MnNi3Ga2 (space group P-3m1), (10-10) surface, 10.5 Å film by HSE (remark: doubtful: it includes the strain energy of another functional's geometry) → surface energy γ 1.65 J/m2
tetragonal SmPtSi (space group I41md, tetragonal) by PBEsol+U → D(E) averaged from about 0.2 eV below to about 0.2 eV above E_F 1.212 states/eV per atom, electron spin polarization in an energy window around E_F 53.71 %, maximum local spin moment 5.173 μ_B
monoclinic Mg6S5Se (space group C2/m, monoclinic), (010) surface, t_film = 11.1 Å by SevenNet-0+D3(BJ) (machine-learned potential) → surface energy γ 1.30 J/m2
monoclinic SrBi2O4 (space group C2/m, monoclinic), phosphorus incorporated on the oxygen sublattice (site 2 of 4), substituted fraction x = 1/16 by rVV10 → calculated largest spacing between adjacent energy levels near the Fermi level 0.981 eV, calculated E_LUMO − E_HOMO 0.409 eV
Mn2Fe2NiPd2 (space group I4mm) by r2SCAN-L → calculated band gap E_g 0.00 eV
cubic ordered Ta0.375Nb0.625 (space group Im-3m, cubic) by HSE → formation energy per atom 0.00 eV per atom
trigonal Cr2Se3 (chromium sesquiselenide) (space group P-31c, trigonal), zinc incorporated on the chromium sublattice (site 2 of 3), substituted fraction x = 1/16 by SOGGA11 (remark: doubtful: the average over energy may be far from the value at the Fermi level itself, and can even change the other way) → electron spin polarization in an energy window around E_F 79.79 %
CoNi, (001) slab, approximately 8 Å in thickness, {10-11}-oriented with respect to the parent hexagonal axes by r²SCAN → workfunction 4.81 eV